- CoPd₂NiGe₄ [Pm], at 9 GPa: r2SCAN density of electronic states g(E) within roughly 0.2 eV on either side of the Fermi level 0.267 states/eV per atom
- Fe₂RhCo [Cmmm]: LDA density of electronic states g(E) within roughly 0.2 eV on either side of the Fermi level 1.141 states/eV per atom, spin polarization near the Fermi level -56.44 %, largest single-site spin moment (m_max) 2.813 Bohr magnetons
- CuIn₃ [P4/mmm]: PBEsol (remark: doubtful) density of electronic states g(E) within roughly 0.2 eV on either side of the Fermi level 0.384 states/eV per atom
- CoNiGeSi [Pmc21], +1.8% shear strain between [001] and [100]: PBE density of electronic states g(E) within roughly 0.2 eV on either side of the Fermi level 0.374 states/eV per atom, E(ε) − E(0) 1.664 meV atom⁻¹, shear stress 2.296 GPa
- δ2-molybdenum mononitride: PBE density of electronic states g(E) within roughly 0.2 eV on either side of the Fermi level 0.485 states/eV per atom, Fermi velocity averaged over the Fermi surface 6.714 10⁵ m/s
- Co2PtSi6 [P-3m1]: r2SCAN density of electronic states g(E) within roughly 0.2 eV on either side of the Fermi level 0.229 states/eV per atom
- MgTe₂ (magnesium ditelluride) [P6₃/mmc]: rSCAN density of electronic states g(E) within roughly 0.2 eV on either side of the Fermi level 0.145 states/eV per atom
- ordered Zr₀.₅Hf₀.₅MoSi₂ [Pmm2], at 4 GPa: LAK density of electronic states g(E) within roughly 0.2 eV on either side of the Fermi level 0.361 states/eV per atom
- Sb₂RuAlO₆ [C2/m], at 12 GPa: PBE density of electronic states g(E) within roughly 0.2 eV on either side of the Fermi level 0.325 states/eV per atom, spin polarization near the Fermi level -17.32 %
- HfN (hafnium(III) nitride) [P6₃/mmc]: PBEsol density of electronic states g(E) within roughly 0.2 eV on either side of the Fermi level 0.253 states/eV per atom
- V₃RuCo₂Si₃ [Imm2], +2.4% biaxial strain in the (001) plane: PBEsol density of electronic states g(E) within roughly 0.2 eV on either side of the Fermi level 0.564 states/eV per atom, E(ε) − E(0) 13.73 meV atom⁻¹, average in-plane normal stress (+ tensile, − compressive) 6.582 GPa
- WGeSi [I4mm], -0.75% biaxial strain in the (001) plane: PBEsol density of electronic states g(E) within roughly 0.2 eV on either side of the Fermi level 0.161 states/eV per atom, Fermi velocity averaged over the Fermi surface 5.012 10⁵ m/s, E(ε) − E(0) 2.398 meV atom⁻¹, average in-plane normal stress (+ tensile, − compressive) -3.731 GPa
- CrTaS₄ [P-6m2]: optB88-vdW density of electronic states g(E) within roughly 0.2 eV on either side of the Fermi level 0.447 states/eV per atom
- SiGa [I-4m2]: LDA density of electronic states g(E) within roughly 0.2 eV on either side of the Fermi level 0.412 states/eV per atom, Fermi velocity averaged over the Fermi surface 11.95 10⁵ m/s
- NiSe (nickel monoselenide), nanosheet: PBE density of electronic states g(E) within roughly 0.2 eV on either side of the Fermi level 1.261 states/eV per atom
- NbSiC₂ [P3m1], +2% biaxial strain in the (0001) plane: LAK density of electronic states g(E) within roughly 0.2 eV on either side of the Fermi level 0.267 states/eV per atom
- HfVNb₂N₄ [P2/m]: WC density of electronic states g(E) within roughly 0.2 eV on either side of the Fermi level 0.535 states/eV per atom
- Co₃NiSi₄ [R3], +3% biaxial strain in the (0001) plane, other dimensions held: PBE density of electronic states g(E) within roughly 0.2 eV on either side of the Fermi level 0.417 states/eV per atom, average in-plane normal stress (+ tensile, − compressive) 12.59 GPa
- NdRh₃C [Pm-3m]: r2SCAN (remark: doubtful) density of electronic states g(E) within roughly 0.2 eV on either side of the Fermi level 0.150 states/eV per atom
- rock salt lanthanum monosulphide [Fm-3m]: PBE density of electronic states g(E) within roughly 0.2 eV on either side of the Fermi level 0.580 states/eV per atom, Fermi velocity averaged over the Fermi surface 6.883 10⁵ m/s
- TaN (tantalum(III) nitride) [P6₃/mmc]: r2SCAN density of electronic states g(E) within roughly 0.2 eV on either side of the Fermi level 0.240 states/eV per atom
- Cd₃B₂Pb₃C₂ [P-6m2], at 16 GPa: PBE density of electronic states g(E) within roughly 0.2 eV on either side of the Fermi level 0.320 states/eV per atom
- Hf₃C₂ [P6₃/mmc]: AM05 (remark: doubtful) density of electronic states g(E) within roughly 0.2 eV on either side of the Fermi level 0.220 states/eV per atom
- Ag₂Cu₃ [R-3m], +3.38% shear strain between [1-100] and [0001]: PBEsol density of electronic states g(E) within roughly 0.2 eV on either side of the Fermi level 0.284 states/eV per atom, E(ε) − E(0) 1.773 meV atom⁻¹, shear stress 1.134 GPa